| Formula | System | Functional | Remark | E_seg relative to a substitutional site in bulk Mo (negative if bound) [eV] |
|---|---|---|---|---|
| Br at the Σ3 (111)[1-10] symmetric tilt grain boundary in bcc Mo | substituting for Mo 0.8 Å from the boundary plane, one solute atom per 0.69 nm² | r2SCAN | this method missed its lab check; the solute relaxes over 1 Å off that site | -1.45 |